First-principles data

Within r2SCAN+rVV10, the reaction O-H* + Ru(EtCp)2 → O-Ru(EtCp)* + EtCpH (Ru(EtCp)2 = bis(ethylcyclopentadienyl)ruthenium) at a full inhibitor layer of (3-aminopropyl)triethoxysilane (bound by APTES + H* → SiC7H18NO2* + C2H6O; 1.4 per nm²) on amorphous SiO₂ with 4.1 OH/nm² (in-plane cell area 1.45 nm²) (remark: not checked against measurements; one patch of a glass that a learned potential made; the separated products may be too high; the slab has a lower form) is found to have a reaction energy (from the separated reactants to the separated products) of 1.82 eV.

Within r2SCAN meta-GGA, H substituting for N at an a-type threading edge dislocation (TED) in GaN (gallium nitride) (space group P6₃mc, no. 186) (Burgers vector 1/3⟨11-20⟩, line along [0001], glide plane (1-100), core structure: 5/7 ring, one defect per 10.4 Å of line) is found to have a distance from H to its nearest atom (in the bulk, charge +2) of 2.09 Å and a Löwdin charge of H (in the bulk, charge +2) of -0.15 e.

Within LAK on r2SCAN geometries, an O atom (of a hydroxyl; neighbours Zn at 2.03 Å (which has 4 O), Zn at 2.11 Å (4 O), Zn at 2.12 Å (4 O); H at 0.971 Å; 0.97 Å from the defect) at interstitial H (charge +1; as a hydroxyl; nearest metals Zn at 2.5 Å, Zn at 2.6 Å, Zn at 2.6 Å, In at 2.7 Å and In at 3.2 Å) in amorphous InGaZnO4 of low density (5.24 g/cm³) (remark: such values missed their lab check; a learned potential made the glass; includes a lasting rearrangement of the glass) is found to have a quadrupole coupling C_Q of ¹⁷O of -6.21 MHz and a field-gradient asymmetry η of 0.55.

one Si atom on free-standing graphene with a divacancy (where it lands) was studied in r2SCAN+rVV10, where its harmonic wavenumber of the guest with the sheet held still (highest mode) equals 384 cm-1, its harmonic wavenumber of the guest with the sheet held still (2nd highest mode) equals 189 cm-1 and its harmonic wavenumber of the guest with the sheet held still (3rd highest mode) equals 186 cm-1.